Simulation summary

At the r2SCAN level, HgCu₂SbSe₂S₂ (Fmm2) (1 + 1 superlattice) shows a volume of 23.7 Å³ per atom.